Relaxed structures from a DFT study of a Si vacancy near the interface of SiO2 on 4H-SiC(1-100)

They can include metastable forms and reference structures, such as a clean host or a free molecule. Learned potentials proposed many of the starting structures, and made any amorphous part.

A periodic cell (C80H4O69Si111, charge -1, net moment 3 μB), relaxed in HSE06:
264
Lattice="12.3112 0 0 0 10.0772 0 -0.1149 0.7693 25.09" pbc="T T T"
Si 7.628 5.166 0.2
Si 4.53 5.273 0.185
C 7.772 7.069 0.204
C 1.491 7.184 0.248
C 4.613 7.191 0.164
H 3.045 10.024 0.192
Si 1.48 5.297 0.322
Si 10.75 5.143 0.37
C 10.747 7.034 0.377
Si 6.105 2.693 1.147
Si 3.017 2.78 1.113
C 9.156 4.537 1.139
C 6.082 4.578 1.053
Si 3.059 7.757 1.144
Si 6.175 7.771 1.065
Si 12.295 2.644 1.173
Si 9.187 2.69 1.242
C 12.303 4.533 1.181
C 3.031 4.676 1.179
Si 9.22 7.755 1.21
Si 12.284 7.759 1.196
C 3.044 9.615 1.211
C 6.177 9.649 1.172
C 9.199 9.649 1.199
C 12.238 9.636 1.21
C 4.539 2.035 1.813
Si 4.592 0.205 2.038
C 1.525 2.083 2.031
Si 1.509 0.191 2.055
Si 7.666 0.187 2.106
Si 10.728 0.185 2.112
C 7.64 2.083 2.077
C 10.745 2.079 2.083
Si 6.111 5.2 2.881
Si 9.185 5.208 2.925
C 3.051 7.135 2.92
C 6.167 7.116 2.852
C 12.289 7.096 2.95
Si 3.055 5.23 2.951
Si 12.29 5.197 2.955
C 9.217 7.102 2.956
Si 1.535 2.708 3.808
Si 7.648 2.709 3.829
Si 10.748 2.702 3.842
C 1.514 4.594 3.842
C 7.653 4.593 3.805
C 10.733 4.589 3.82
C 4.595 4.743 3.806
Si 1.52 7.742 3.824
Si 4.611 7.734 3.786
Si 7.67 7.731 3.812
Si 10.754 7.73 3.841
C 1.505 9.623 3.826
C 4.603 9.634 3.811
C 7.677 9.611 3.854
C 10.743 9.618 3.864
Si -0.019 0.187 4.721
Si 3.06 0.185 4.698
Si 6.127 0.184 4.712
Si 9.205 0.184 4.735
C 9.214 2.08 4.718
C 12.283 2.083 4.708
C 2.918 2.018 4.78
C 6.263 2.016 4.787
Si 1.515 5.22 5.613
Si 4.593 5.208 5.577
Si 7.658 5.22 5.584
Si 10.741 5.221 5.596
C 1.517 7.116 5.611
C 4.603 7.122 5.587
C 7.671 7.113 5.593
C 10.75 7.113 5.614
Si -0.026 2.702 6.479
Si 3.057 2.706 6.466
Si 6.12 2.706 6.463
Si 9.209 2.701 6.489
C 3.056 4.594 6.501
C 6.124 4.59 6.473
C 9.207 4.592 6.483
C 12.273 4.593 6.498
Si -0.024 7.741 6.499
Si 3.066 7.737 6.483
Si 6.134 7.74 6.475
Si 9.208 7.742 6.487
C -0.025 9.629 6.499
C 3.052 9.619 6.485
C 6.134 9.619 6.49
C 9.215 9.631 6.507
C 4.592 2.073 7.336
Si 4.592 10.255 7.348
C 1.498 2.08 7.371
C 7.672 2.08 7.372
C 10.755 2.087 7.396
Si 1.515 10.264 7.368
Si 7.67 10.265 7.367
Si 10.755 10.266 7.39
Si 6.125 5.221 8.231
Si 3.056 5.219 8.277
Si 9.21 5.226 8.257
Si 12.264 5.223 8.275
C -0.035 7.117 8.288
C 3.064 7.112 8.276
C 6.148 7.112 8.25
C 9.213 7.12 8.268
Si 1.487 2.695 9.126
Si 4.595 2.701 9.076
Si 7.67 2.706 9.123
C 7.66 4.594 9.099
Si 1.516 7.741 9.148
Si 4.624 7.73 9.139
Si 7.677 7.747 9.147
C 4.599 9.613 9.123
C 7.684 9.632 9.144
Si 10.755 2.711 9.18
C 1.49 4.586 9.15
C 4.611 4.59 9.169
C 10.729 4.604 9.209
Si 10.733 7.747 9.177
C 1.503 9.627 9.155
C 10.76 9.637 9.174
C 3.054 2.044 9.912
C 6.113 2.068 9.959
C 9.202 2.079 10.024
Si 3.062 10.225 10.001
Si 6.131 10.263 9.985
Si 9.22 10.274 10.039
C -0.014 2.096 10.111
Si -0.02 10.269 10.078
Si 7.651 5.234 10.838
Si 1.482 5.234 10.909
C 1.519 7.124 10.93
C 4.668 7.112 10.93
C 7.683 7.133 10.935
Si 4.649 5.218 10.972
Si 10.716 5.256 11.01
C 10.711 7.15 10.989
Si 3.036 2.698 11.601
Si 6.071 2.675 11.702
C 3.033 4.586 11.736
Si 9.213 2.686 11.788
C 6.209 4.548 11.85
C 9.12 4.565 11.781
Si 3.111 7.694 11.767
Si -0.03 7.76 11.802
Si 6.178 7.805 11.824
C 3.076 9.567 11.789
C 6.141 9.679 11.756
C 9.224 9.697 11.833
Si -0.013 2.75 11.917
C -0.047 4.647 11.922
Si 9.175 7.82 11.866
C -0.017 9.624 11.881
C 1.616 2.052 12.647
C 4.516 2.093 12.583
C 7.605 2.124 12.63
Si 4.594 10.28 12.639
C 10.738 2.088 12.713
Si 1.572 10.223 12.678
Si 7.651 10.335 12.659
Si 10.764 10.293 12.782
O 8.696 4.943 13.136
O 3.277 6.922 13.223
O 12.234 7.1 13.305
Si 2.983 5.333 13.434
Si 7.154 4.445 13.505
O 6.388 7.509 13.457
O 8.973 7.571 13.501
Si 0.079 5.505 13.602
H 10.671 2.475 13.738
O 2.122 2.523 13.931
O 7.317 2.836 13.87
H 4.633 9.833 14.046
Si 3.76 2.78 14.109
O 1.559 5.247 14.182
O 1.729 9.725 14.215
O 7.613 9.733 14.177
O 3.994 4.405 14.315
Si 7.66 8.107 14.323
O 10.822 9.836 14.361
O 6.633 5.118 14.845
O 11.387 5.092 14.799
O 4.194 2.094 15.48
O 2.793 7.754 15.743
Si 1.764 9.014 15.658
O 7.66 7.838 15.919
Si 11.188 9.426 15.886
O 0.24 8.542 15.96
Si 11.336 4.689 16.361
Si 6.105 5.171 16.364
O 5.078 6.424 16.447
O 11.018 3.106 16.453
O 9.962 8.692 16.606
O 2.29 10.108 16.744
O 11.514 0.632 16.792
Si 3.992 7.541 16.825
Si 4.197 2.851 16.908
O 5.481 3.801 16.953
O 2.952 3.863 17.098
O 0.448 4.936 17.13
O 10.126 5.455 17.088
O 4.631 9.039 17.079
O 7.423 5.281 17.241
Si 8.509 8.365 17.233
Si 11.695 2.046 17.469
O 0.932 2.436 17.71
Si 3.599 10.161 17.708
Si 1.529 3.937 17.835
O 4.187 1.581 17.919
Si 8.793 5.54 18
O 7.784 9.646 17.967
O 3.268 7.123 18.215
O 8.674 7.148 18.326
O 11.034 2.153 18.928
O 8.868 4.372 19.138
O 3.203 9.612 19.18
O 1.8 4.35 19.367
Si 8.011 10.215 19.506
Si 3.343 8.035 19.554
O 9.581 9.809 19.642
O 7.878 1.8 19.779
O 4.818 7.789 20.148
Si 8.542 3.266 20.312
O 11.703 8.2 20.35
Si 11.272 2.189 20.53
O 2.084 7.64 20.454
O 7.002 9.329 20.469
Si 10.67 9.399 20.762
Si 1.198 4.372 20.868
O 0.183 3.121 21.003
O 0.389 5.775 21.037
O 11.523 0.675 21.052
O 9.893 2.818 21.084
Si 0.617 7.38 21.07
Si 6.102 8.084 21.08
O 6.926 6.694 21.25
O 7.769 4.203 21.422
O 2.423 4.186 21.934
O 9.687 8.978 21.959
Si 7.795 5.663 22.17
O 9.237 6.437 22.337
O 5.476 8.366 22.53
O 0.636 7.926 22.572
Si 9.38 7.89 23.082
O 2.939 8.988 23.138
Si 2.722 4.534 23.493
Si 4.476 8.945 23.64
O 7.324 5.477 23.716
Si 1.411 8.804 23.668
O 0.763 10.31 23.701
O 4.085 5.423 23.758
O 4.98 10.504 23.756
O 7.661 0.881 23.878
O 10.494 0.86 23.912
O 1.446 5.462 23.896
O 8.007 8.227 23.916
H 10.682 5.503 24.046
O 10.652 8.107 24.06
O 2.793 3.281 24.542
Si 11.979 1.036 24.589
Si 6.188 1.123 24.578
Si 9.074 1.2 24.627
O 6.03 2.737 24.737
O -0.109 2.654 24.78
O 9.09 2.82 24.83

A periodic cell (C80H4O69Si111, charge -1, net moment 1 μB), relaxed in HSE06:
264
Lattice="12.3112 0 0 0 10.0772 0 -0.1149 0.7693 25.09" pbc="T T T"
Si 7.625 5.167 0.201
Si 4.527 5.275 0.184
C 7.771 7.07 0.205
C 1.489 7.188 0.248
C 4.611 7.193 0.164
H 3.047 10.028 0.194
Si 1.48 5.301 0.322
Si 10.748 5.143 0.371
C 10.746 7.035 0.378
Si 6.099 2.698 1.146
Si 3.016 2.786 1.112
C 9.153 4.536 1.14
C 6.079 4.58 1.051
Si 3.058 7.759 1.146
Si 6.173 7.77 1.067
Si 12.294 2.646 1.173
Si 9.184 2.691 1.242
C 12.302 4.534 1.181
C 3.029 4.68 1.178
Si 9.218 7.754 1.211
Si 12.284 7.76 1.196
C 3.044 9.618 1.212
C 9.197 9.649 1.201
C 12.237 9.637 1.211
C 6.174 9.651 1.174
C 4.535 2.041 1.812
Si 4.59 0.21 2.038
C 1.524 2.084 2.032
Si 1.508 0.193 2.055
Si 7.664 0.186 2.107
Si 10.727 0.184 2.113
C 7.635 2.082 2.079
C 10.743 2.079 2.084
Si 6.091 5.192 2.886
Si 9.182 5.206 2.925
C 3.049 7.137 2.919
C 6.167 7.113 2.853
C 12.288 7.096 2.95
Si 3.068 5.226 2.956
Si 12.291 5.197 2.955
C 9.218 7.099 2.956
Si 1.534 2.712 3.806
Si 7.665 2.713 3.826
Si 10.751 2.702 3.842
C 1.514 4.596 3.841
C 7.649 4.592 3.805
C 10.732 4.588 3.82
C 4.588 4.701 3.8
Si 1.521 7.741 3.823
Si 4.611 7.729 3.785
Si 7.67 7.723 3.811
Si 10.754 7.728 3.841
C 1.505 9.624 3.827
C 4.606 9.639 3.814
C 7.682 9.603 3.854
C 10.744 9.616 3.865
Si -0.018 0.186 4.722
Si 3.059 0.181 4.7
Si 6.137 0.158 4.719
Si 9.208 0.178 4.736
C 9.218 2.076 4.722
C 12.284 2.081 4.709
C 2.91 2.016 4.784
C 6.315 1.988 4.821
Si 1.515 5.218 5.612
Si 4.59 5.198 5.556
Si 7.657 5.216 5.585
Si 10.741 5.219 5.597
C 1.517 7.114 5.611
C 4.603 7.117 5.587
C 7.671 7.108 5.594
C 10.75 7.111 5.615
Si -0.025 2.7 6.479
Si 3.055 2.709 6.469
Si 6.126 2.708 6.484
Si 9.212 2.699 6.492
C 3.056 4.593 6.501
C 6.122 4.587 6.472
C 9.207 4.589 6.484
C 12.272 4.591 6.498
Si -0.023 7.738 6.499
Si 3.068 7.733 6.482
Si 6.133 7.73 6.477
Si 9.208 7.738 6.487
C -0.025 9.627 6.5
C 3.053 9.617 6.486
C 6.137 9.61 6.496
C 9.217 9.627 6.509
C 4.591 2.07 7.336
Si 4.592 10.25 7.35
C 1.498 2.077 7.372
C 7.677 2.075 7.378
C 10.756 2.084 7.399
Si 1.516 10.261 7.369
Si 7.673 10.259 7.371
Si 10.757 10.263 7.391
Si 6.123 5.218 8.231
Si 3.057 5.217 8.276
Si 9.21 5.222 8.258
Si 12.264 5.22 8.276
C -0.035 7.114 8.289
C 3.064 7.11 8.276
C 6.148 7.106 8.253
C 9.213 7.116 8.269
Si 1.487 2.693 9.126
Si 4.595 2.698 9.078
Si 7.671 2.704 9.129
C 7.659 4.59 9.099
Si 1.517 7.738 9.148
Si 4.624 7.726 9.14
Si 7.677 7.742 9.148
C 4.599 9.61 9.124
C 7.685 9.627 9.147
Si 10.756 2.708 9.181
C 1.49 4.584 9.15
C 4.61 4.587 9.17
C 10.729 4.601 9.21
Si 10.733 7.744 9.178
C 1.504 9.624 9.155
C 10.76 9.633 9.175
C 3.054 2.04 9.912
C 6.113 2.065 9.96
C 9.203 2.076 10.027
Si 3.063 10.221 10.002
Si 6.132 10.259 9.987
Si 9.221 10.27 10.041
C -0.013 2.093 10.112
Si -0.019 10.266 10.079
Si 7.651 5.231 10.838
Si 1.482 5.231 10.909
C 1.519 7.122 10.931
C 4.668 7.109 10.931
C 7.683 7.13 10.937
Si 4.649 5.215 10.972
Si 10.716 5.253 11.011
C 10.712 7.147 10.991
Si 3.036 2.695 11.602
Si 6.07 2.672 11.704
C 3.033 4.583 11.737
Si 9.213 2.683 11.79
C 9.12 4.562 11.781
Si 3.111 7.691 11.768
Si -0.029 7.757 11.802
Si 6.178 7.802 11.826
C 3.076 9.564 11.79
C 6.141 9.675 11.757
C 9.224 9.693 11.835
Si -0.012 2.747 11.918
C 6.209 4.545 11.851
C -0.046 4.644 11.922
Si 9.176 7.817 11.868
C -0.017 9.621 11.882
C 1.616 2.049 12.648
C 4.516 2.09 12.584
C 7.606 2.12 12.631
Si 4.593 10.277 12.64
C 10.738 2.085 12.714
Si 1.572 10.22 12.679
Si 7.651 10.332 12.66
Si 10.764 10.29 12.784
O 8.696 4.94 13.136
O 3.277 6.919 13.223
O 12.235 7.098 13.305
Si 2.983 5.33 13.435
Si 7.155 4.442 13.506
O 6.388 7.506 13.458
O 8.973 7.568 13.502
Si 0.079 5.502 13.602
H 10.672 2.471 13.739
O 2.121 2.521 13.931
O 7.317 2.833 13.87
H 4.632 9.83 14.048
Si 3.76 2.778 14.11
O 1.559 5.243 14.182
O 1.73 9.722 14.216
O 7.612 9.729 14.178
O 3.994 4.402 14.315
Si 7.66 8.104 14.324
O 10.823 9.834 14.362
O 6.637 5.115 14.847
O 11.387 5.089 14.799
O 4.192 2.091 15.482
O 2.793 7.752 15.744
Si 1.765 9.012 15.659
O 7.66 7.836 15.921
Si 11.188 9.425 15.888
O 0.24 8.542 15.963
Si 11.335 4.688 16.362
Si 6.106 5.169 16.365
O 5.078 6.421 16.446
O 11.016 3.105 16.455
O 9.961 8.689 16.607
O 2.292 10.108 16.744
O 11.511 0.632 16.794
Si 3.992 7.538 16.826
Si 4.197 2.848 16.91
O 5.481 3.798 16.951
O 2.953 3.86 17.101
O 0.448 4.934 17.129
O 10.125 5.455 17.087
O 4.632 9.036 17.081
O 7.421 5.279 17.245
Si 8.509 8.363 17.235
Si 11.694 2.045 17.47
O 0.931 2.434 17.708
Si 3.6 10.158 17.709
Si 1.528 3.935 17.835
O 4.188 1.579 17.921
Si 8.793 5.539 18.002
O 7.784 9.645 17.967
O 3.269 7.12 18.216
O 8.674 7.147 18.328
O 11.035 2.154 18.93
O 8.871 4.371 19.139
O 3.202 9.61 19.18
O 1.795 4.35 19.367
Si 8.011 10.215 19.507
Si 3.343 8.033 19.555
O 9.581 9.81 19.643
O 7.876 1.8 19.779
O 4.819 7.789 20.147
Si 8.541 3.266 20.313
O 11.704 8.202 20.347
Si 11.271 2.189 20.533
O 2.085 7.637 20.455
O 7.002 9.33 20.47
Si 10.671 9.4 20.762
Si 1.195 4.375 20.869
O 0.18 3.123 21.006
O 0.385 5.777 21.037
O 11.523 0.675 21.053
O 9.891 2.816 21.086
Si 0.616 7.381 21.07
Si 6.102 8.085 21.082
O 6.926 6.696 21.251
O 7.768 4.204 21.422
O 2.421 4.19 21.933
O 9.688 8.977 21.959
Si 7.795 5.663 22.171
O 9.238 6.437 22.337
O 5.474 8.367 22.53
O 0.634 7.931 22.57
Si 9.38 7.889 23.082
O 2.938 8.991 23.139
Si 2.719 4.539 23.493
Si 4.474 8.947 23.642
O 7.325 5.478 23.717
Si 1.41 8.807 23.668
O 0.762 10.313 23.703
O 4.082 5.427 23.756
O 4.979 10.505 23.757
O 7.66 0.879 23.879
O 10.493 0.859 23.913
O 1.443 5.468 23.895
O 8.006 8.227 23.916
H 10.679 5.503 24.047
O 10.652 8.107 24.061
O 2.787 3.286 24.54
Si 11.978 1.038 24.591
Si 6.187 1.124 24.58
Si 9.073 1.199 24.629
O 6.032 2.738 24.738
O -0.112 2.655 24.781
O 9.087 2.819 24.832

A periodic cell (C80H4O69Si111, charge -2, net moment 2 μB), relaxed in HSE06:
264
Lattice="12.3112 0 0 0 10.0772 0 -0.1149 0.7693 25.09" pbc="T T T"
Si 7.619 5.157 0.21
Si 4.526 5.27 0.186
C 7.769 7.06 0.207
C 4.611 7.192 0.164
H 3.033 10.017 0.197
Si 1.48 5.296 0.32
C 1.486 7.184 0.25
Si 10.743 5.135 0.379
C 10.744 7.027 0.383
C 6.074 4.571 1.05
Si 3.055 2.747 1.101
Si 6.052 2.663 1.142
C 9.15 4.529 1.145
Si 3.058 7.758 1.149
Si 6.173 7.779 1.066
Si 12.294 2.638 1.178
C 12.301 4.528 1.18
C 3.026 4.67 1.167
Si 9.215 7.752 1.214
Si 12.282 7.757 1.199
C 3.036 9.605 1.214
C 6.177 9.648 1.167
C 9.197 9.644 1.206
C 12.233 9.632 1.215
Si 9.168 2.679 1.254
C 4.52 2.041 1.794
Si 4.58 0.261 2.015
C 1.523 2.076 2.025
Si 1.511 0.188 2.055
Si 7.654 0.19 2.109
Si 10.723 0.183 2.117
C 7.624 2.08 2.084
C 10.74 2.076 2.088
Si 3.052 5.222 2.936
Si 6.118 5.196 2.871
Si 9.179 5.199 2.931
C 3.053 7.127 2.922
C 6.167 7.114 2.852
Si 12.29 5.191 2.955
C 9.216 7.097 2.96
C 12.289 7.091 2.953
Si 1.543 2.698 3.796
Si 7.608 2.689 3.849
Si 10.746 2.696 3.846
C 1.518 4.587 3.841
C 7.65 4.587 3.809
C 10.735 4.586 3.823
C 4.597 4.776 3.811
Si 1.523 7.739 3.823
Si 4.614 7.747 3.781
Si 7.666 7.736 3.813
Si 10.752 7.728 3.841
C 1.505 9.618 3.83
C 4.606 9.635 3.801
C 7.671 9.612 3.858
C 10.741 9.615 3.871
Si -0.017 0.184 4.72
Si 3.072 0.177 4.691
Si 6.118 0.225 4.712
Si 9.196 0.189 4.733
C -0.022 2.079 4.71
C 9.217 2.081 4.721
C 2.904 2.005 4.8
C 6.229 2.03 4.794
Si 1.521 5.214 5.61
Si 4.603 5.21 5.586
Si 7.656 5.217 5.582
Si 10.741 5.218 5.596
C 1.52 7.111 5.614
C 4.605 7.123 5.589
C 7.671 7.112 5.597
C 10.751 7.11 5.618
Si 6.132 2.688 6.443
Si -0.021 2.698 6.478
Si 3.066 2.699 6.472
Si 9.205 2.696 6.489
C 3.061 4.59 6.505
C 6.129 4.587 6.482
C 9.209 4.591 6.486
C 12.276 4.59 6.499
Si -0.022 7.739 6.496
Si 3.071 7.736 6.481
Si 6.135 7.746 6.474
Si 9.207 7.743 6.485
C -0.023 9.627 6.503
C 3.055 9.615 6.49
C 6.133 9.619 6.494
C 9.215 9.63 6.511
C 4.598 2.069 7.347
Si 4.597 10.254 7.347
C 1.5 2.078 7.379
C 7.68 2.083 7.394
C 10.758 2.086 7.401
Si 1.519 10.262 7.365
Si 7.668 10.272 7.364
Si 10.755 10.266 7.387
Si 6.13 5.218 8.23
Si 3.061 5.216 8.277
Si 9.211 5.224 8.255
Si 12.267 5.22 8.273
C -0.033 7.114 8.291
C 3.067 7.109 8.28
C 6.151 7.11 8.255
C 9.215 7.118 8.271
Si 1.49 2.692 9.127
Si 4.601 2.697 9.077
Si 7.677 2.705 9.129
C 7.664 4.594 9.107
Si 1.52 7.739 9.146
Si 4.628 7.728 9.138
Si 7.678 7.747 9.146
C 4.601 9.611 9.129
C 7.687 9.631 9.149
Si 10.757 2.709 9.18
C 1.493 4.584 9.153
C 4.614 4.588 9.175
C 10.732 4.603 9.213
Si 10.734 7.746 9.175
C 1.506 9.625 9.158
C 10.762 9.636 9.177
C 3.057 2.042 9.918
C 6.117 2.067 9.967
C 9.209 2.079 10.037
Si 3.065 10.223 10
Si 6.135 10.262 9.986
Si 9.221 10.274 10.039
C -0.011 2.095 10.117
Si -0.018 10.268 10.076
Si 7.655 5.234 10.839
Si 1.485 5.233 10.907
C 1.521 7.123 10.933
C 4.67 7.11 10.935
C 7.686 7.133 10.941
Si 4.653 5.217 10.971
Si 10.718 5.255 11.009
C 10.714 7.149 10.993
Si 3.039 2.696 11.602
Si 6.075 2.674 11.704
C 3.035 4.584 11.74
Si 9.217 2.686 11.794
C 9.123 4.565 11.787
Si 3.114 7.693 11.768
Si -0.027 7.759 11.801
Si 6.18 7.804 11.826
C 3.078 9.565 11.794
C 6.143 9.678 11.761
C 9.226 9.696 11.837
Si -0.01 2.748 11.918
C 6.212 4.547 11.855
C -0.044 4.646 11.923
Si 9.178 7.82 11.867
C -0.015 9.623 11.884
C 4.519 2.093 12.588
C 7.609 2.124 12.637
Si 4.596 10.279 12.64
C 1.619 2.052 12.651
C 10.742 2.087 12.722
Si 1.574 10.223 12.677
Si 7.653 10.335 12.66
Si 10.766 10.293 12.782
O 8.699 4.943 13.144
O 3.276 6.922 13.228
O 12.238 7.101 13.307
Si 2.982 5.332 13.434
Si 7.156 4.444 13.505
O 6.39 7.51 13.463
O 8.977 7.572 13.505
Si 0.081 5.505 13.597
H 10.679 2.471 13.748
O 2.124 2.52 13.938
O 7.321 2.836 13.878
H 4.633 9.834 14.049
Si 3.762 2.78 14.11
O 1.559 5.245 14.185
O 1.726 9.73 14.219
O 7.617 9.735 14.182
O 3.991 4.405 14.321
Si 7.663 8.109 14.323
O 10.824 9.835 14.364
O 6.632 5.116 14.846
O 11.385 5.093 14.795
O 4.197 2.097 15.484
O 2.795 7.761 15.745
Si 1.765 9.019 15.659
O 7.664 7.841 15.922
Si 11.19 9.429 15.888
O 0.242 8.546 15.968
Si 11.332 4.693 16.356
Si 6.105 5.176 16.363
O 5.08 6.43 16.448
O 11.013 3.109 16.454
O 9.965 8.694 16.613
O 2.291 10.114 16.746
O 11.514 0.637 16.792
Si 3.994 7.548 16.826
Si 4.195 2.856 16.909
O 5.478 3.809 16.959
O 2.949 3.866 17.097
O 0.445 4.94 17.121
O 10.124 5.46 17.085
O 4.633 9.046 17.079
O 7.423 5.285 17.241
Si 8.511 8.368 17.236
Si 11.691 2.051 17.47
O 0.928 2.442 17.707
Si 3.599 10.166 17.711
Si 1.524 3.944 17.833
O 4.185 1.587 17.922
Si 8.793 5.542 18.001
O 7.786 9.648 17.971
O 3.269 7.13 18.214
O 8.676 7.149 18.328
O 11.031 2.157 18.928
O 8.869 4.37 19.132
O 3.205 9.616 19.181
O 1.791 4.365 19.36
Si 8.011 10.217 19.514
Si 3.346 8.039 19.558
O 9.581 9.817 19.648
O 7.874 1.804 19.778
O 4.824 7.794 20.138
Si 8.536 3.271 20.315
O 11.709 8.217 20.34
O 2.085 7.642 20.45
Si 11.27 2.197 20.533
O 7.001 9.332 20.47
Si 10.671 9.406 20.769
Si 1.191 4.392 20.865
O 0.178 3.137 20.992
O 0.373 5.791 21.02
O 11.523 0.685 21.052
O 9.889 2.824 21.082
Si 0.616 7.394 21.072
Si 6.099 8.087 21.09
O 6.923 6.697 21.249
O 7.762 4.21 21.413
O 2.418 4.218 21.918
O 9.692 8.971 21.959
Si 7.794 5.667 22.175
O 9.24 6.437 22.321
O 5.462 8.367 22.528
O 0.635 7.946 22.566
Si 9.382 7.882 23.087
O 2.938 8.997 23.139
Si 2.705 4.551 23.492
O 7.33 5.478 23.715
Si 1.412 8.81 23.679
Si 4.475 8.957 23.653
O 0.758 10.313 23.704
O 4.993 10.51 23.748
O 4.077 5.429 23.751
O 10.493 0.847 23.912
O 7.675 0.852 23.87
O 1.435 5.497 23.877
O 8.006 8.208 23.912
H 10.671 5.5 24.052
O 10.654 8.096 24.061
O 2.733 3.293 24.511
Si 11.974 1.034 24.599
Si 6.203 1.133 24.578
Si 9.074 1.191 24.635
O 6.117 2.748 24.706
O 12.185 2.651 24.781
O 9.098 2.809 24.838
